First-principles data

## PdAu2InBi (space group P3m1)
DFT (PBEsol) results
V/N: 23.8 A^3/atom

## CdScAlSe2Te2 (space group C2)
WC results
calculated E_gap: 1.07 eV